Simulation summary

According to r2SCAN meta-GGA, Nb_{Mo}⁰ in Mo₃NbHf₂ [R3̄m, no. 166] (24-atom simulation cell) has a mean radial displacement of the defect's first coordination shell (positive outward) of 0.022 Å and a maximum host-atom displacement of 0.025 Å.
According to r2SCAN meta-GGA, a neutral Ga-on-Sn antisite in Ba5Ga2Al3Sn [P-6m2] (44-atom cell) has a mean radial displacement of the defect's first coordination shell (positive outward) of -0.063 Å and a maximum host-atom displacement of 0.098 Å.
At the GGA-PBEsol level, Vac_{U}⁰ in PtU₂C₂ [I4/mmm, no. 139] (25-atom simulation cell) shows a mean radial displacement of the defect's first coordination shell (positive outward) of 0.193 Å and a maximum host-atom displacement of 0.221 Å.
At the r2SCAN meta-GGA level, Mg_{Ge}⁰ in Mg₄BaGeSi₂ [P4/mmm, no. 123] (32-atom simulation cell) shows a mean radial displacement of the defect's first coordination shell (positive outward) of 0.060 Å and a maximum host-atom displacement of 0.082 Å.
According to r2SCAN meta-GGA, a neutral Te-on-Ni antisite in NiTeO2 [R-3m] (32-atom cell) has a mean radial displacement of the defect's first coordination shell (positive outward) of -0.011 Å and a maximum host-atom displacement of 0.154 Å.
At the r2SCAN meta-GGA level, a neutral Si vacancy in TiSi [Cmmm] (32-atom cell) shows a mean radial displacement of the defect's first coordination shell (positive outward) of -0.013 Å and a maximum host-atom displacement of 0.058 Å.
According to r2SCAN meta-GGA, Vac_{Cd}⁰ (site 1 of 6) in ordered CdS₀.₆₂₅Se₀.₁₂₅Te₀.₂₅ [Pmm2, no. 25] (32-atom simulation cell) has a mean radial displacement of the defect's first coordination shell (positive outward) of -0.199 Å and a maximum host-atom displacement of 0.304 Å.
According to r2SCAN meta-GGA, Sb_{Ni}⁰ in NiInSb [F4̄3m, no. 216] (24-atom simulation cell) has a mean radial displacement of the defect's first coordination shell (positive outward) of 0.225 Å and a maximum host-atom displacement of 0.268 Å.
According to HSE06 hybrid DFT, Vac_{O}⁰ (site 4 of 4) in Ga₄BaO₇ [C2/c, no. 15] (24-atom simulation cell) has a mean radial displacement of the defect's first coordination shell (positive outward) of -0.163 Å and a maximum host-atom displacement of 0.213 Å.
According to r2SCAN meta-GGA, Vac_{Ba}⁰ in Nb₄Ba₃O₁₂ [Im3̄m, no. 229] (38-atom simulation cell) has a mean radial displacement of the defect's first coordination shell (positive outward) of 0.040 Å and a maximum host-atom displacement of 0.049 Å.
At the r2SCAN meta-GGA level, Vac_{Cr}⁰ in CrWB [Immm, no. 71] (30-atom simulation cell) shows a mean radial displacement of the defect's first coordination shell (positive outward) of -0.063 Å and a maximum host-atom displacement of 0.087 Å.
At the r2SCAN meta-GGA level, Vac_{Ru}⁰ in Ru₂ZrSi₂ [I4/mmm, no. 139] (25-atom simulation cell) shows a mean radial displacement of the defect's first coordination shell (positive outward) of -0.214 Å and a maximum host-atom displacement of 0.216 Å.